First-principles data

glassy Nb0.55Ga0.45O2.05
functional: r2SCAN with HSE06's shift
remark: a learned potential made the glass
calculated Tauc gap: 4.444 eV
refractive index at 633 nm: 1.973

glassy Si0.59Mg0.36Al0.05O1.62
functional: r2SCAN with HSE06's shift
remark: a learned potential made the glass
calculated Tauc gap: 6.022 eV
refractive index at 633 nm: 1.563

glassy Sb0.05Se0.95
functional: r2SCAN with HSE06's shift
remark: a learned potential made the glass; this method failed a lab check: Tauc gap, between like materials
calculated Tauc gap: 1.445 eV

glassy Zr0.75Lu0.16Y0.09O1.88
functional: r2SCAN with HSE06's shift
remark: a learned potential made the glass
calculated Tauc gap: 5.075 eV
refractive index at 633 nm: 2.152

glassy As0.27Te0.65S0.08
functional: r2SCAN with HSE06's shift
remark: a learned potential made the glass; this method failed a lab check: Tauc gap, between like materials
calculated Tauc gap: 0.730 eV

glassy silicon boron calcium oxynitride (B/(Si+B+Ca) = 0.21, Ca/(Si+B+Ca) = 0.13, N/(N+O) = 0.16)
functional: r2SCAN with HSE06's shift
remark: a learned potential made the glass
calculated Tauc gap: 5.932 eV
refractive index at 633 nm: 1.599

glassy Al0.54Ti0.46O1.73
functional: r2SCAN with HSE06's shift
remark: a learned potential made the glass
calculated Tauc gap: 4.228 eV
refractive index at 633 nm: 2.043

glassy Si0.58Li0.28Al0.14O1.51
functional: r2SCAN with HSE06's shift
remark: a learned potential made the glass
calculated Tauc gap: 6.682 eV
refractive index at 633 nm: 1.526

glassy silicon calcium oxynitride (Ca/(Si+Ca) = 0.16, N/(N+O) = 0.72)
functional: r2SCAN with HSE06's shift
remark: a learned potential made the glass
calculated Tauc gap: 4.705 eV
refractive index at 633 nm: 1.896

amorphous Si32As24Se44
functional: r2SCAN with HSE06's shift
remark: a learned potential made the glass; this method failed a lab check: Tauc gap, between like materials
calculated Tauc gap: 2.034 eV

glassy Ge0.21As0.48Se0.31
functional: r2SCAN with HSE06's shift
remark: a learned potential made the glass; this method failed a lab check: Tauc gap, between like materials
calculated Tauc gap: 1.143 eV

glassy Hf0.44Ta0.29Al0.22Sc0.05O2.01
functional: r2SCAN with HSE06's shift
remark: a learned potential made the glass
calculated Tauc gap: 4.978 eV
refractive index at 633 nm: 2.042

amorphous Ge16Sb10As6S68
functional: r2SCAN with HSE06's shift
remark: a learned potential made the glass; this method failed a lab check: Tauc gap, between like materials
calculated Tauc gap: 2.387 eV

glassy Ti0.65Zr0.27Si0.08O2
functional: r2SCAN with HSE06's shift
remark: a learned potential made the glass
calculated Tauc gap: 4.045 eV
refractive index at 633 nm: 2.307

amorphous Ta40Si39Hf21 oxide
functional: r2SCAN with HSE06's shift
remark: a learned potential made the glass
calculated Tauc gap: 5.181 eV
refractive index at 633 nm: 1.815

glassy silicon barium aluminum calcium oxynitride (Ba/(Si+Ba+Al+Ca) = 0.15, Al/(Si+Ba+Al+Ca) = 0.14, Ca/(Si+Ba+Al+Ca) = 0.09, N/(N+O) = 0.15)
functional: r2SCAN with HSE06's shift
remark: a learned potential made the glass
calculated Tauc gap: 5.440 eV
refractive index at 633 nm: 1.659